1. As2GdNaO7 (C2): DFT (r2SCAN) per-atom electron population of the occupied As(4p) states 1.2, arsenic 4p band centre (filled states only, valence band top at zero) -4.30 eV, per-atom electron population of the occupied O(2p) states 5.0, oxygen 2p band centre (filled states only, valence band top at zero) -1.92 eV
2. Mn3O6Pa (P1): r2SCAN+U atomic volume 12.4 Å³/atom
3. BaGa2Te4 (I422): r2SCAN+rVV10 C11 40.9 GPa, C12 17.6 GPa, C13 15.9 GPa, C33 64.5 GPa, C44 18.4 GPa, C66 15.5 GPa
4. Cs3HoNd2Te6 (C2/m): hybrid DFT (HSE06) (remark: 4f levels left out) calculated smallest direct gap 2.45 eV, calculated E_gap with SO coupling 1.59 eV, calculated spin-orbit-corrected direct band-gap energy 2.33 eV